| Crystal | Symmetry | System | Method | Remark | Surface energy [J/m²] | lab value |
|---|---|---|---|---|---|---|
| RhIr3 | No. 221 | (111) face, 13.2 Å thick film | r2SCAN | - | 2.48 | - |
| Fe | No. 166 | (0001) face, 19.3 Å thick film | PBEsol | - | 3.14 | Fe (phase not stated): mean surface energy 2.1 J/m² (generally measured just below melting point) |
| YLaCa2 | No. 99 | (110) face, 7.9 Å thick film | HSE06 | doubtful: it includes the strain energy of another functional's geometry | 0.62 | - |
| Co3Ge2 | No. 166 | (10-11) face, 4.2 Å thick film | PBEsol | - | 1.74 | - |
| VWAsP | Pmn21 | (010) surface, 11.4 Å film | SevenNet-0 (machine-learned potential) | - | 1.57 | - |
| VS | No. 187 | (11-20) face, 10.9 Å thick film | MACE-MPA-0 (machine-learned potential) | - | 0.93 | - |
| Nb2Zr2CN3 | No. 160 | (11-20) face, 6.4 Å thick film | SevenNet-0 (machine-learned potential) | - | 1.90 | - |
| Ra2Sn | Fm-3m | (111) surface, 4.9 Å film | PET-MAD-S 1.6 (machine-learned potential) | - | 0.29 | - |
| InAg | No. 191 | (10-10) face, 13.1 Å thick film | PBEsol | - | 0.59 | - |
| HgTl2SiSe4 | No. 121 | (100) face, 11.9 Å thick film | r²SCAN+rVV10 | doubtful: it includes the strain energy of another functional's geometry | 0.30 | - |
| LaAs2 | P21/c | (001) surface, 15.2 Å film | PET-MAD-S 1.6 (machine-learned potential) | - | 1.00 | - |
| Zn4CuIr3 | No. 139 | (100) face, 4.2 Å thick film | r2SCAN | - | 1.77 | - |